* amorphous In-Zn-O with In:Zn = 2:1, In atom (with a share of the trapped electrons; neighbours O at 2.08, 2.25, 2.36 and 2.49 Å; nearest metal Zn at 2.76 Å; 1.8 Å from the defect) at an O vacancy with one H 4.4 Å away (charge -1; as H on metal; the missing O was bonded to 2 In and 2 Zn; the metals nearest to the vacant site are In at 1.8 Å, In at 2.0 Å, Zn at 2.2 Å, Zn at 3.2 Å and In at 3.5 Å): LAK on r2SCAN geometries (remark: such values missed their lab check, which had only other elements; a learned potential made the glass; the structure isn't a minimum in HSE06; it may ionize in a larger cell; metals trap two of the electrons, and in HSE06 such forms are almost never as stable as charge +1) quadrupole coupling constant C_Q of ¹¹⁵In -260 MHz, asymmetry ηQ of the quadrupole coupling tensor 0.56